Simulation summary

crystal	space group	case	method	result
SrLuAuSTe₂	Cmcm	-	DFT-PBEsol	computed band gap 0.6 eV
In₃GaP₃Sb	R3m	-1.5% uniaxial strain along [1-100]	DFT-PBEsol	volume 26 Å³/atom
MoFeCoPb	F4̄3m	on the lattice of CrFeCoPb	r2SCAN-L	computed band gap 0.0 eV
GaAl₃P₃As	Pm	-	DFT-r2SCAN	volume 21 Å³/atom